Calculated properties

ScCu2N2I (P-6m2), (11-20) surface, 4.8 Å film by LDA => vacuum work function 4.95 eV
WC-type NbN (P-6m2), (11-20) surface, 5.9 Å film by PBE => vacuum work function 3.96 eV; vs measured: NbN (phase not stated): work function = 3.92 eV